Calculated properties

crystal & symmetry & method & remark & result \\
\hline
La₂RuPt₃P₄ & P-4m2 & r2SCAN & - & bulk modulus 154 GPa \\
Ni2AgGa2 & P4/mbm & r2SCAN & - & formation energy from the elements -0.23 eV/atom \\
V₆AuAs & Pm-3 & r2SCAN & With all its spins parallel, the crystal lies 19 meV per spin above this order in r2SCAN, which is far less than in the model. So its spins don't follow the model, and none of these values can be relied on & average spin moment ms per V site including the moments it induces 1.37 Bohr magnetons \\
MgHfZr₂ & R3m & r2SCAN & - & DOS at the Fermi level 1.12 per eV per atom \\